DFT results

Calculations on the bismuth tin fluoride BiSnF5 (space group C2) with r2SCAN+rVV10 yield a formation enthalpy of -2.5 eV atom⁻¹. Calculations on the bismuth iridium oxide Bi2IrO6 (space group R-3) with r²SCAN yield a formation enthalpy of -0.9 eV atom⁻¹. With r²SCAN, we obtain for As4Ga7GeNi12 (space group P1) a formation enthalpy of -0.3 eV atom⁻¹. Calculations on the molybdenum manganese aluminum arsenide MoMn3AlAs4 (space group Pmn21) with r2SCAN+rVV10 yield a formation enthalpy of -0.3 eV atom⁻¹. With HSE06+D3, we obtain for In2Se4TeTl4 (space group Cmc21) a formation enthalpy of -0.5 eV atom⁻¹. With r2SCAN+rVV10, we obtain for AuSbF2 (space group I4/mcm) a formation enthalpy of -1.4 eV atom⁻¹. With r2SCAN+U+rVV10, we obtain for the yttrium bismuth cobalt oxide YBiCoO6 (space group P4/nmm) a formation enthalpy of -1.5 eV atom⁻¹. With r²SCAN, we obtain for the potassium lanthanum silicide KLaSi (space group P-1) a formation enthalpy of -0.5 eV atom⁻¹. With r²SCAN, we obtain for trirutile magnesium bismuthate a formation enthalpy of -1.4 eV atom⁻¹. Calculations on the indium tin oxide In2SnO4 (space group P4212) with r2SCAN+rVV10 yield a formation enthalpy of -1.7 eV atom⁻¹. With r2SCAN+rVV10, we obtain for LaS6SbTi (space group Cmc21) a formation enthalpy of -1.2 eV atom⁻¹. Calculations on the zirconium ruthenium oxide ZrRu2O6 (space group P21/c) with r²SCAN yield a formation enthalpy of -2.0 eV atom⁻¹.